DFT results

crystal; space group; method; remark; result
Cd3Mg2S5; R3m; PET-MAD-S 1.6 (machine-learned potential); -; volume 24.3 Å³/atom
Pb5Ge2S5Se2; R3m; AM05; doubtful: the gap is so narrow that the bands may be crossed or inverted; computed smallest direct gap 0.116 eV